First-principles data

Hf4Zr4Ir4CoNi3 [P-43m] by HSE12s (remark: doubtful: it includes the strain energy of another functional's geometry) -> energy relative to the composition-weighted average of HfZrIrCo and HfZrIrNi in their F-43m forms 2.717 meV/atom
Cr2Rh5, (001) film, about 10 Å thick ({11-23} on the underlying hexagonal axes), with Au for the outermost Rh by N12 (remark: doubtful) -> E_vac − E_F 4.28 eV
Ba-Au-Ga compound BaAuGa2, (001)-oriented slab, film thickness ~14 Å, plane indexed on the ordered lattice, In replacing the outermost Ga atoms by optB88-vdW -> E_vac − E_F 3.95 eV
Sc5GeSe5 [C2/m], (100) facet, 17.1 Å thick film by HSE -> E_vac − E_F 3.57 eV
CuNbO3 [P-1], Ag substituting for Cu, 1 in 6 by evGW@r2SCAN -> theoretical maximum gap around the Fermi energy 2.384 eV, theoretical HOMO-LUMO gap 2.384 eV [expt.: undoped CuNbO3 (C2/m): band gap = 2.0 eV (approximate value)]
In3Ga3STe5, neutral tellurium antisite on the sulfur site in a sheet, 60-atom host supercell by LDA (remark: doubtful) -> IP 5.32 eV
TaMo4Si3 [C2/c], neutral Mo-on-Ta antisite, 32-atom cell by GGA-PBEsol -> electronic density of states near the Fermi level (within about 0.4 eV) 0.637 states/eV per atom
Hf3TiS5Se3 [Cm], ultrathin sheet, 1-layer by r2SCAN+D3(BJ) -> reciprocal of the direction-averaged inverse hole effective mass 0.318 m_0
palladium zinc fluoride PdZn2F6 [P-31m] by r²SCAN -> lattice constant a 5.259 Å, c-axis length 4.571 Å
La3SeS2 [P-3m1] by GGA-PBEsol -> electronic density of states near the Fermi level (within about 0.4 eV) 0.554 states/eV per atom
hafnium zirconium titanium nitride Hf4ZrTiN6 [P3], neutral zirconium antisite on the hafnium site (site 2 of 2), 36-atom host supercell by MGGAC -> electronic density of states near the Fermi level (within about 0.4 eV) 0.271 states/eV per atom
sodium manganese chloride NaMnCl3 [R-3], (10-11) facet, 16.2 Å thick film by r2SCAN+rVV10 -> magnetic moment 1.00 Bohr magnetons per atom
Mn-Fe-Pt-Ni compound MnFe6PtNi2 [P4mm] by r²SCAN -> ΔE_f -0.04 eV atom⁻¹
vanadium nickel germanide VNi2Ge [P2_1/m], (010) facet, 7.6 Å thick film by r²SCAN -> E_vac − E_F 4.60 eV
Ti-Co-Al compound Ti3Co5Al2 [P4/mmm], (110) facet, 8.2 Å thick film by r²SCAN (remark: doubtful) -> electronic density of states near the Fermi level (within about 0.2 eV) 0.515 states/eV per atom, spin polarization around the Fermi energy 11.72 %, largest local spin magnetic moment μ_spin 1.333 Bohr magnetons
InSe [C2/m] by rev-vdW-DF2 -> G_H 13.35 GPa, Young's modulus (Voigt–Reuss–Hill average) 34.16 GPa, Hill-averaged Poisson ratio 0.279
Ru2Al3 [I4/mmm], Pt substituting for Al (next to 6 Al and 8 Ru), 16.7% Pt by HSE -> electronic density of states near the Fermi level (within about 0.4 eV) 0.282 states/eV per atom
nickel indium oxide Ni2InO4 [I4_1/amd], substitutional manganese impurity at the nickel site, 1 of 8 replaced by HSE (remark: doubtful: the cells may be in different spin or electronic states, so their differences needn't come from the stated change) -> electronic density of states near the Fermi level (within about 0.4 eV) 0.002 states/eV per atom
rubidium potassium zinc phosphide RbKZn2P2 [P-3m1], (11-20) facet, 10.1 Å thick film by LDA -> electron affinity 2.50 eV
c-Zr3N4 by PET-MAD-S 1.6 (machine-learned potential) -> ΔE_f -1.78 eV atom⁻¹
palladium selenide Pd4Se [P-42_1c] by PET-MAD-S 1.6 (machine-learned potential) -> ΔE_f -0.17 eV atom⁻¹
BaGdAuSe3 [Cmcm], neutral Se vacancy (next to 2 Au, 2 Ba and 2 Gd), 36-atom cell by GGA-PBEsol -> total spin magnetic moment of the cell 42 Bohr magnetons, largest local spin magnetic moment μ_spin 6.931 Bohr magnetons
La4As2SbBi [P2/m] by r²SCAN (remark: doubtful: the average over energy may be far from the value at the Fermi level itself, and can even change the other way) -> electronic density of states near the Fermi level (within about 0.4 eV) 0.126 states/eV per atom
BaPbO2 [Pmc21] by HSE06+D3 (remark: doubtful) -> reciprocal of the direction-averaged inverse hole effective mass 0.477 m_0
Sr-Rh-Zn compound SrRh2Zn2 [I4/mmm], (100) facet, 4.3 Å thick film by GGA-PBEsol -> specific surface energy 1.18 J/m²
Mg6Cd2Zn4Te3S9 [Pm] by MACE-MPA-0 (machine-learned potential) -> energy relative to the composition-weighted average of Mg3CdZn2S6 and Mg3CdZn2Te6 in their R3m forms 74.95 meV/atom
lithium ruthenium fluoride LiRuF6 [P312], neutral interstitial xenon, 24-atom host supercell by MS-B86bl -> total spin magnetic moment of the cell 6.999 Bohr magnetons, largest local spin magnetic moment μ_spin 2.087 Bohr magnetons
Ni-Hf-Ti compound Ni9HfTi8 [P31m] by MACE-MPA-0 (machine-learned potential) -> compression modulus 135 GPa
orthorhombic TlBr, neutral missing thallium atom, 24-atom host supercell, Br-rich regime by r2SCAN+rVV10 -> E_f 0.17 eV
Co-Ag-Cu compound Co3AgCu3 [R3m], (11-20) facet, 6.4 Å thick film by GGA-PBEsol -> E_vac − E_F 4.45 eV
strontium aluminum oxide Sr3AlO [Pm-3m], substitutional nitrogen impurity at the oxygen site, 1 of 8 replaced by r²SCAN -> substitutional energy 4.18 eV
copper iron aluminum oxide Cu2FeAlO4 [P-3m1], (10-10) facet, 12.2 Å thick film by r2SCAN+rVV10 -> electron affinity 4.80 eV